formula & system & functional & remark & result \\
\hline
Cu2O(100) with 5.6 bridging OH per nm² (a model of copper's native oxide), carrying the product of Mo(cht)(CO)3 → Mo(cht)(CO)2* + CO & reaction Mo(cht)(CO)2* + H2 → Mo(cht)(CO)2(H2) (which leaves the surface), 1.43 nm² cell, gas at 10 Pa & transition-state theory on r2SCAN+rVV10 & not checked against measurements; the reference surface relaxed to a lower form & lg(k$_{des}$/s⁻¹) for gaseous product desorption, T = 250 °C 11.0; log10 of the reactive sticking probability at 250 °C -9.4 \\
a-WO$_3$:OH (4.1 nm⁻², W native-oxide model) after MoO$_2$Br$_2$ chemisorption, O-H* + MoO$_2$Br$_2$ → O-MoO$_2$Br* + HBr & reaction MoO2Br* + H2 → MoHO2* + HBr, cell footprint 1.46 nm², gas pressure set to 10 Pa & transition-state theory on r2SCAN+rVV10 & not checked against measurements; one patch of a glass that a learned potential made & lg(k$_{des}$/s⁻¹) for gaseous product desorption, T = 250 °C 11.2; log10 of the reactive sticking probability at 250 °C -12.4 \\
wurtzite CoO(0001) with 5.7 bridging OH per nm² (a model of cobalt's native oxide), carrying the product of RuCp2 → C10H9Ru* + H* (by C-H scission, and then H2O leaves to the gas, taking the surface's OH with it) & reaction Ru(C5H5)(C5H4)* + H2 → RuH(C5H4)* + CpH, cell footprint 1.40 nm², gas pressure set to 10 Pa & transition-state theory on r2SCAN+rVV10 & not checked against measurements; the precursor's own reaction is doubtful & lg(k$_{des}$/s⁻¹) for gaseous product desorption, T = 250 °C 8.6; log10 of the reactive sticking probability at 250 °C -24.0 \\
TiN(111) ending in a complete oxygen layer at the would-be nitrogen sites, with every third O atom bonded to H & reaction C6H11O* + H* → C6H12O at a full inhibitor layer of 3-hexyne (bound by hexyne + H* → C6H11*; 3.1 per nm²), 1.62 nm² periodic slab model & transition-state theory on r2SCAN+rVV10 & this method missed its lab check on layers' densities and losses & lg(k$_{des}$/s⁻¹) for gaseous product desorption, T = 250 °C 10.8 \\
H-terminated Ge(100)-(2×1), one H per surface dimer atom & reaction Ge-H* + Si2H6 → Ge-SiH2(SiH3)* + H2, cell footprint 1.28 nm², gas pressure set to 10 Pa & transition-state theory on optB88-vdW//r2SCAN+rVV10 & not checked against measurements; other bonds change too & lg(k$_{des}$/s⁻¹) for gaseous product desorption, T = 250 °C 12.7 \\
clean W(110) surface & reaction C5H7N2* + H2O → IMe + OH* at a full inhibitor layer of 1,3-dimethylimidazol-2-ylidene (bound by IMe → C5H7N2* + ½ H2; 3.4 per nm²), cell footprint 1.48 nm², gas pressure set to 10 Pa & transition-state theory on r2SCAN+rVV10 & this method missed its lab check on layers' densities and losses; other bonds change too & lg(k$_{des}$/s⁻¹) for gaseous product desorption, T = 250 °C 3.7; log10 of the reactive sticking probability at 250 °C -7.6 \\
amorphous SiO$_2$ surface bearing 4.1 OH groups per nm² & reaction O-H* + Ru(EtCp)2 → O-Ru(EtCp)* + EtCpH (Ru(EtCp)2 = bis(ethylcyclopentadienyl)ruthenium) at a full inhibitor layer of 1,3-diisopropylimidazol-2-ylidene (bound by IiPr + H* → C9H17N2*; 0.7 per nm²), cell footprint 1.45 nm², gas pressure set to 10 Pa & transition-state theory on ωB97M-V//r2SCAN+rVV10 & not checked against measurements; one patch of a glass that a learned potential made; the slab has a lower form; with estimated vibrations & lg(k$_{des}$/s⁻¹) for gaseous product desorption, T = 250 °C 2.7 \\
a-MoO$_3$ with 4.1 OH/nm² (Mo native oxide model) & reaction O-H* + HfCl4 → O-HfCl3* + HCl at a full inhibitor layer of pyridine (bound by pyridine → C5H4N* + H*; 2.0 per nm²), cell footprint 1.46 nm², gas pressure set to 10 Pa & transition-state theory on optB88-vdW//r2SCAN+rVV10 & not checked against measurements; a structure isn't fully relaxed; one patch of a glass that a learned potential made; with estimated vibrations & lg(k$_{des}$/s⁻¹) for gaseous product desorption, T = 250 °C 12.9 \\
monoclinic ZrO$_2$($\bar{1}$11), hydroxylated (4.5 bridging OH per nm²) & reaction C2H5O* + H2 → EtOH + H* at a full inhibitor layer of ethanol (bound by EtOH + OH* → C2H5O* + H2O; 4.5 per nm²), cell footprint 1.33 nm², gas pressure set to 10 Pa & transition-state theory on r2SCAN+rVV10 & this method missed its lab check on layers' densities and losses & lg(k$_{des}$/s⁻¹) for gaseous product desorption, T = 250 °C 6.9; log10 of the reactive sticking probability at 250 °C -18.1 \\
clean Cu(111) surface & reaction C2F3O2* + H2 → CF3COOH + H* at a full inhibitor layer of CF3COOH (bound by CF3COOH → C2O2F3* + ½ H2; 6.1 per nm²), cell footprint 1.48 nm², gas pressure set to 10 Pa & transition-state theory on r2SCAN+rVV10 & this method missed its lab check on layers' densities and losses & lg(k$_{des}$/s⁻¹) for gaseous product desorption, T = 250 °C 11.1; log10 of the reactive sticking probability at 250 °C -9.5 \\
amorphous Ta2O5 with 4.7 OH per nm² & reaction [C2H3O2]H* + Ru(EtCp)2 → [C2H3O2]Ru(EtCp)* + EtCpH (Ru(EtCp)2 = bis(ethylcyclopentadienyl)ruthenium) at a full inhibitor layer of acetic acid (bound by AcOH + OH* → C2H3O2* + H2O; 3.9 per nm²), 1.27 nm² cell, gas at 10 Pa & transition-state theory on ωB97M-V//r2SCAN+rVV10 & not checked against measurements; one patch of a glass that a learned potential made; the reference layer relaxed to a lower form; the slab has a lower form; with estimated vibrations & lg(k$_{des}$/s⁻¹) for gaseous product desorption, T = 250 °C 12.0 \\
amorphous HfO$_2$ surface bearing 6.7 OH groups per nm² & reaction O-H* + Si3H8 → O-SiH(SiH3)2* + H2, cell footprint 1.19 nm², gas pressure set to 10 Pa & transition-state theory on optB88-vdW//r2SCAN+rVV10 & not checked against measurements; one patch of a glass that a learned potential made & lg(k$_{des}$/s⁻¹) for gaseous product desorption, T = 250 °C 13.0 \\
Si$_{0.5}$Ge$_{0.5}$(100)-(2×1) with the dangling bond of each dimer atom saturated by one H & reaction Ge-H* + SiH3Cl → Ge-Cl* + SiH4, cell footprint 1.22 nm², gas pressure set to 10 Pa & transition-state theory on HSE06-D3(BJ)//r2SCAN+rVV10 & not checked against measurements; one random arrangement of the alloy & lg(k$_{des}$/s⁻¹) for gaseous product desorption, T = 250 °C 12.6 \\
bare Mo(110) & reaction [CHO2]* + Mo(CO)6 → [CHO2]Mo(CO)5* + CO at a full inhibitor layer of HCOOH (bound by HCOOH → CHO2* + ½ H2; 7.2 per nm²), less one molecule per cell,, 1.54 nm² cell, gas at 10 Pa & transition-state theory on rev-vdW-DF2//r2SCAN+rVV10 & not checked against measurements; with estimated vibrations & lg(k$_{des}$/s⁻¹) for gaseous product desorption, T = 250 °C 2.3; log10 of the reactive sticking probability at 250 °C -16.9 \\
amorphous Si3N4 with 4.3 F and 4.3 NH per nm² & reaction Ru(PhEt)(Et-chd) → Ru(PhEt)* + Et-chd (Ru(PhEt)(Et-chd) = (1-ethyl-1,4-cyclohexadiene)(ethylbenzene)ruthenium), 1.16 nm² cell, gas at 10 Pa & transition-state theory on optB88-vdW//r2SCAN+rVV10 & not checked against measurements; its edge-sharing tetrahedra may be unusually reactive; one patch of a glass that a learned potential made; the slab has a lower form & lg(k$_{des}$/s⁻¹) for gaseous product desorption, T = 250 °C 11.7 \\
bare NiAl(110) & reaction [C6H6N]* + HfCl4 → Cl* + [C6H6N]HfCl3 at a full inhibitor layer of aniline (bound by aniline → C6H6N* + ½ H2; 4.3 per nm²), less one molecule per cell,, 0.92 nm² cell, gas at 10 Pa & transition-state theory on optB88-vdW//r2SCAN+rVV10 & not checked against measurements; with estimated vibrations & lg(k$_{des}$/s⁻¹) for gaseous product desorption, T = 250 °C 6.4 \\